DFT results

formula & symmetry & functional & V/N [Å³ per atom] \\
\hline
CoPtGeSi & P4mm & SCAN & 13.3 \\
BiSbSe3 & Cc & PBE & 30.5 \\